First-principles data

Crystal; Case; Method; Remark; ΔE vs. wurtzite (B4) [meV per formula unit]
planar-constrained hexagonal h-ZnO with 50% of the cations replaced by Mg; fully relaxed, single Zn₂₄Mg₂₄O₄₈ SQS; GGA-PBEsol; not checked against measurements; 18.9
hexagonal Al₀.₇₅Sc₀.₂₅N (layered, basal planes fixed flat) with 6.25% Zn cation-site occupancy and a compensating N-site vacancy fraction of 2.08%; fully relaxed, single Al₃₃Sc₁₂Zn₃N₄₇ SQS; GGA-PBEsol; not checked against measurements; 73.0
zinc blende Ga0.75Sc0.25N with Al on 33.3% of the cation sites; stress-free, one quasi-random Ga20Al16Sc12N48 cell; r²SCAN; not checked against measurements; 64.2
layered hexagonal (held flat) GaN with Sc on 33.3% of the cation sites, with the dopants filling whole columns along c; stress-free, Ga32Sc16N48 cell; DFT-LDA; not checked against measurements; 192.3
planar-constrained hexagonal h-GaN with 8.33% of the cations replaced by Sr and 8.33% by Sn; fully relaxed, single Ga₄₀Sr₄Sn₄N₄₈ SQS; r²SCAN; not checked against measurements; 429.1
zinc-blende-type AlN alloyed with Sc at a cation fraction of 50%; fully relaxed, single Al₂₄Sc₂₄N₄₈ SQS; r²SCAN+rVV10; not checked against measurements; 29.9
zinc-blende-type GaN alloyed with Ca and Ge at cation fractions of 8.33% and 8.33%, respectively; fully relaxed, single Ga₄₀Ca₄Ge₄N₄₈ SQS; HSE06 on r²SCAN+rVV10 geometries; not checked against measurements; 8.4
planar-constrained hexagonal h-GaN with 16.7% of the cations replaced by Zn and 16.7% by Si; fully relaxed, single Ga₃₂Zn₈Si₈N₄₈ SQS; DFT-LDA; not checked against measurements; 466.2
layered h-GaN (constrained flat) with 25% Sc on the cation sublattice and the dopants restricted to every other c-plane; Ga₃₆Sc₁₂N₄₈ supercell, cell shape and volume relaxed to zero stress; DFT-LDA; not checked against measurements; 269.9
rock-salt GaN co-doped with 12.5 at.% Zn and 12.5 at.% Si (cation basis); fully relaxed, single Ga₃₆Zn₆Si₆N₄₈ SQS; r²SCAN+rVV10; this method missed its lab check; 828.2
magnesium-doped ZnO, rocksalt phase, doping level 25% of cation sites; fully relaxed, single Zn₃₆Mg₁₂O₄₈ SQS; r²SCAN+rVV10; this method missed its lab check; 50.1
zinc-blende-type GaN alloyed with Nd at a cation fraction of 4.17%; fully relaxed, single Ga₄₆Nd₂N₄₈ SQS; r²SCAN; not checked against measurements; 20.1